Calculated properties

Crystal	Space group	System	Theory	Distance from the Cu atom to its nearest neighbour, Sb (charge -1) [Å]	Displacement of the Cu atom from the lattice site (charge -1) [Å]	Distance from the Cu atom to its nearest neighbour, Sb (charge -2) [Å]	Displacement of the Cu atom from the lattice site (charge -2) [Å]
GaAlSb$_{2}$	P$\bar{4}$m2	point defect Cu$_{Al}$, ordered phase of the alloy	HSE06	2.53	0.02	2.53	0.01